Crystal & Space group & Method & Result \\
\hline
CaScPuO$_6$ & P-31c & DFT-HSE06 & theoretical E$_g$ (direct) 3.12 eV \\
CsTlTiCl$_6$ & P312 & r2SCAN+rVV10 & volume 34.6 Å^3/atom \\
AgRuF5 & C2/c & DFT-r2SCAN & theoretical volume deformation potential of the minimum direct band gap 0.13 eV; log-log slope of magnetic moment versus volume 0.17; K 12.3 GPa \\
NiAu14In & Amm2 & DFT-r2SCAN & formation energy per atom -0.01 eV/atom \\
Cu$_4$Au$_5$Ga & P4/mmm & DFT-r2SCAN & 450 nm reflectance 52 %; 550 nm reflectance 70 %; 633 nm reflectance 81 %; 650 nm reflectance 84 % \\
Sr$_2$FeCrAsO$_3$ & P4/nmm & DFT-r2SCAN & bulk modulus B 97 GPa \\
SrAlIrO$_6$ & P312 & DFT-r2SCAN & average Sr Bader charge 1.71 e; average Al Bader charge 2.58 e; average Ir Bader charge 2.42 e; average O Bader charge -1.12 e \\
Yb$_3$B$_5$O$_{12}$ & Pmna & DFT-r2SCAN & energy above the convex hull 0.0 meV atom⁻¹; cohesion energy 6.55 eV/atom; calculated density 6.97 g/cm3; energy of formation including the spin-orbit interaction -3.017 eV/atom \\
SrCeCuSeS$_2$ & Cmcm & DFT-r2SCAN & EFG tensor eigenvalue V$_{zz}$ for Sr -3.44 ×10²¹ V/m²; Sr-site field-gradient asymmetry parameter 0.66; abs(C$_Q$) for Sr 25.4 MHz; max. NQR freq. (Sr) 4.07 MHz; EFG tensor eigenvalue V$_{zz}$ for Cu -1.95 ×10²¹ V/m²; Cu-site field-gradient asymmetry parameter 0.81 \\
Sc$_2$GeP & Cmcm & DFT-r2SCAN & unscreened Drude ħω_p 3.01 eV; minimum Drude plasma frequency over polarization directions 2.38 eV; lowest plasmon energy 17.02 eV; percentage of solar radiation absorbed by an opaque slab 56 %; light transmittance τ$_v$ of a 10 nm layer 29 %; hyperbolic bandwidth 0.00 eV \\
Y$_3$Pd$_4$Ge$_4$ & Immm & DFT-r2SCAN & distance between the nearest palladium and germanium atoms 2.58 angstrom; distance between the nearest yttrium and germanium atoms 3.01 angstrom \\
Ba$_2$VS$_3$F$_2$ & Pnma & DFT-r2SCAN & stiffness coefficient c$_{11}$ 74.2 GPa; stiffness coefficient c$_{12}$ 39.0 GPa; stiffness coefficient c$_{13}$ 23.1 GPa; stiffness coefficient c$_{22}$ 81.9 GPa; stiffness coefficient c$_{23}$ 39.7 GPa; stiffness coefficient c$_{33}$ 57.8 GPa \\
Zr$_3$AuO & Cmcm & DFT-r2SCAN & Zr 4d electron count per atom (filled states) 3.0; E$_F$-referenced center of mass of the occupied Zr 4d partial DOS -2.26 eV; Au 5d electron count per atom (filled states) 9.4; E$_F$-referenced center of mass of the occupied Au 5d partial DOS -5.56 eV; O 2p electron count per atom (filled states) 4.8; E$_F$-referenced center of mass of the occupied O 2p partial DOS -7.34 eV \\
Ca$_2$LaPd$_2$ & P2$_1$/m & DFT-r2SCAN & L* (CIELAB colour) 75; CIE 1976 a* coordinate 0.00; color parameter b* 10; chroma C* 10 \\
K$_2$Sc$_2$HfSe$_6$ & C2/m & r2SCAN+rVV10 & average K Bader charge 0.81 e; average Sc Bader charge 1.81 e; average Hf Bader charge 2.14 e; average Se Bader charge -1.23 e \\
CsCuIrBr$_6$ & C2 & DFT-HSE06 & theoretical E$_g$ (direct) 1.46 eV; theoretical band gap with SOC 1.32 eV \\
Zr$_2$MoCu & Fm-3m & DFT-r2SCAN & ε$_2$^inter(0.5 eV) 60; ε$_2$^inter(0.75 eV) 72; ε$_2$^inter(1 eV) 44; ε$_2$^inter(1.25 eV) 44; ε$_2$^inter(1.5 eV) 41; ε$_2$^inter(2 eV) 24 \\
Hf$_2$Pt$_9$Sn & P4/mmm & DFT-r2SCAN & DOS(E$_F$) 0.19 per eV per atom \\
SrY2Zn3 & P4/mmm & DFT-r2SCAN & hyperbolic bandwidth 0.00 eV; average imaginary part of the interband relative permittivity (800–2500 nm) 28 \\
Hf$_4$AuZn & P4/mmm & DFT-r2SCAN & average Au Bader charge -1.52 e; average Zn Bader charge -1.16 e \\
LiBiS$_2$ & R-3m & DFT-r2SCAN & energy separation ΔE to the next valence band 0.96 eV \\
SrRhZn & Pnma & DFT-r2SCAN & average Sr Bader charge 1.29 e; average Rh Bader charge -1.17 e; average Zn Bader charge -0.12 e \\
BeGa$_2$S$_4$ & I-42m & DFT-HSE06 & theoretical E$_g$ (direct) 3.43 eV; theoretical band gap with SOC 3.41 eV \\
LaPd7Zn5 & Imm2 & DFT-r2SCAN & La 5d electron count per atom (filled states) 2.2; E$_F$-referenced center of mass of the occupied La 5d partial DOS -3.09 eV; La 4f electron count per atom (filled states) 0.2; E$_F$-referenced center of mass of the occupied La 4f partial DOS -2.27 eV; Pd 4d electron count per atom (filled states) 9.5; E$_F$-referenced center of mass of the occupied Pd 4d partial DOS -2.89 eV \\